gaseous InF3(CO), name: carbonyltrifluoroindium
functional: ωB97M-V//ωB97X-D3(BJ)
remark: not checked against measurements
adiabatic EA with the anion optimized to a complex of weakly interacting fragments: 2.13 eV
VDE of the anion (dissociated into weakly bound fragments): 3.66 eV